First-principles data

formula & space group & theory & mean atomic volume [Å^3/atom] \\
\hline
Cu$_{3}$ScSe$_{3}$ & R$\bar{3}$ & r²SCAN & 18.5 \\